DFT results

CrTaS4 [P-6m2, hexagonal]
functional: rev-vdW-DF2
density of states within about 0.2 eV of the Fermi level: 0.427 states/eV per atom
shear modulus (Hill average): 31.49 GPa
Young's modulus (Hill average): 79.34 GPa
elastic constant C11: 194.9 GPa
elastic constant C12: 61.53 GPa
elastic constant C13: 9.17 GPa

Ga5AlSb6 [P3m1, trigonal], under 6 GPa pressure
functional: DFT (r2SCAN)
hole mass (harmonic mean over directions): 0.123 m_e

MgRuP2 [R3m, rhombohedral]
functional: PET-MAD-S 1.6 (machine-learned potential)
volume: 20.4 Å³ per atom

MnFe2Ni9 [P4/mmm, tetragonal], -1.5% equibiaxial strain in (110)
functional: DFT (PBEsol)
volume: 10.5 Å³ per atom